{"formula": "shorted metal-ferroelectric-metal structure of Pca2_1 Hf0.5Zr0.5O2(111) with Ru(0001) as top and bottom electrodes", "case": "6 cation planes thick, ordered alloy, hcp Ru strained to fit the film, abrupt single-domain model, polarization counted from cubic fluorite, with In in place of all the outermost cations and 1/2 O removed for each outermost cation at its top interface, at the bottom electrode", "xc": "PBEsol on r2SCAN+rVV10 geometries", "remark": "the same calculation in r2SCAN+rVV10 missed its lab check; includes any change in the interface's bonding", "n-type Schottky barrier for P away from the electrode relative to P toward it [eV]": -0.11}
{"formula": "m-hafnium oxide", "case": "Si at the Hf position paired with W at the Hf position, total magnetic moment 0 μB for q = +2 and 1 μB for q = +1", "xc": "HISS", "remark": "such values missed their lab check", "structural relaxation energy of the q = +2 state from the atomic positions of the q = +1 state [eV]": 0.99, "HR factor, q = +2, starting at the q = +1 geometry": 18, "effective vibrational quantum ħΩ at charge +2 along the generalized coordinate Q between charge states +2 and +1 [meV]": 50, "structural relaxation energy of the q = +1 state from the atomic positions of the q = +2 state [eV]": 1.01, "HR factor, q = +1, starting at the q = +2 geometry": 18, "effective vibrational quantum ħΩ at charge +1 along the generalized coordinate Q between charge states +2 and +1 [meV]": 49}
{"formula": "clean Si(001)-2×1, with its top two layers of Ge", "case": "neutral S atom on Si's site, 2.36 nm² cell", "xc": "r2SCAN+rVV10", "average length of the S–host bonds in the third atomic layer, in the trough between dimer rows [angstrom]": 2.51, "mean bond length of S to its host neighbors in the third layer below a dimer row [angstrom]": 2.43, "mean sulfur–host bond length in the fourth atomic layer between the dimer rows [angstrom]": 2.37, "mean bond length of S to its host neighbors in the ninth layer [angstrom]": 2.46}
{"formula": "α-cristobalite SiO2(101) with 4.9 Q3 silanols (single Si-OH) per nm²", "case": "reaction O-Co(C5H5)* + H2 → O-CoH* + CpH (co-reactant's ligand exchange; following O-H* + CoCp2 → O-Co(C5H5)* + CpH; the grafted Co is bonded to one O and one OH of the surface), lateral cell area of 1.63 nm²", "xc": "transition-state theory on HSE06-D3(BJ)//r2SCAN+rVV10", "remark": "r2SCAN+rVV10 missed its lab check on barriers; a spin crossing wasn't calculated; its electronic state is in doubt; the products lie above the transition state; the reference surface isn't in its lowest form", "common logarithm of the barrier-crossing frequency per free site, in s⁻¹, from the gas at 1 Torr and 100 °C": -7.6, "common logarithm of the barrier-crossing frequency per free site, in s⁻¹, from the gas at 1 Torr and 200 °C": -5.3, "common logarithm of the barrier-crossing frequency per free site, in s⁻¹, from the gas at 1 Torr and 300 °C": -3.8, "common logarithm of the barrier-crossing frequency per free site, in s⁻¹, from the gas at 1 Torr and 400 °C": -2.8}
{"formula": "one O atom on free-standing pristine monolayer 1H-WSe2", "xc": "HSE06-D3(BJ) on r2SCAN+rVV10 geometries", "remark": "r2SCAN+rVV10 missed the one such barrier measured; a lower site may be missing; the highest hop lies on one face, not in the crossing; partly strain, at r2SCAN+rVV10's lattice constant", "penetration barrier with respect to the deepest adsorption minimum [eV]": 2.27}
{"formula": "baddeleyite (zirconia)", "case": "interstitial C atom, μ_tot(q = +4) = 0 μB, μ_tot(q = +3) = 1 μB, q = +3 in a metastable atomic configuration", "xc": "DFT-HSE06", "remark": "one charge is never the lowest (negative U); such values missed their lab check", "FWHM at 0 K of the luminescence from electron capture by a centre of charge +4 [eV]": 0.46}
{"formula": "wurtzite AlN with 16.7% Ca and 16.7% Zr on the cation sublattice", "case": "(0001) layer under equibiaxial strain of 0%, one Al32Ca8Zr8N48 special quasi-random cell, domain-wall-free polarity inversion through the h-BN-like layered structure", "xc": "r2SCAN+rVV10", "cell volume per cation at the saddle point [Å^3]": 22.18, "axial ratio c/a at the transition state": 1.418, "calculated band gap Eg (at the transition state) [eV]": 1.04}
{"formula": "amorphous Ta2O5", "case": "reaction Ta-O + CH3OH → Ta-OCH3 + H-O of one molecule with one Ta-O bond, at one 1.84 Å bond picked as typical, with the attacked Ta bonded to 6 O, and the leaving O to 2 Ta at an angle of 145° to the bond", "xc": "r2SCAN+rVV10", "remark": "barely checked against measurements; a learned potential made the glass; other bonds change too; probably about 0.2 eV too low, to judge by coupled cluster on molecules; the search is unsure in glasses with a metal; includes the molecule's move from another atom, where it may react more easily; the attacked bond doesn't fully break; a higher saddle may lie on the way; the search may have missed a lower form", "reaction barrier measured from the molecule's most stable state beside the bond [eV]": 1.37}